| compound | symmetry | case | theory | remark | result |
|---|---|---|---|---|---|
| orthorhombic GeS | Pnma | sheet, 3 layers | rev-vdW-DF2 | - | cleavage energy 0.54 J/m2 |
| L12 Pb3La | Pm-3m | - | PBE+D3(BJ) | - | bulk modulus 54 GPa |
| AuPd | P4/nmm | - | LDA | - | mean carrier speed at the Fermi energy 3.820 10⁵ m/s |
| Al2GaInN4 | I-4 | (100) face, 11.4 Å thick | r2SCAN+D3(BJ)-ATM | - | valence band maximum below the vacuum level 5.05 eV |
| FeB-type hafnium monosilicide | Pnma | (100) face, 6.8 Å thick | WC | doubtful: it includes the strain energy of another functional's geometry | surface energy γ 2.63 J/m2 |
| SnGeHf2O6 | - | Nb substituting for Hf in a sheet, 1 in 6 | optB88-vdW | - | total magnetic moment per cell 1 μ_B; largest atomic spin magnetic moment 0.585 μ_B |
| InGa2As3 | Cmc21 | (010) surface, 7.1 Å film | r²SCAN | - | mean nearest-neighbour distance 2.444 angstrom; slab thickness between the outermost nuclei 5.368 angstrom; min. internuclear distance 2.364 angstrom |
| rutile germanium dioxide | P4_2/mnm | (001) face, 7.2 Å thick | PBE | doubtful: it includes the strain energy of another functional's geometry | surface energy γ 1.89 J/m2 |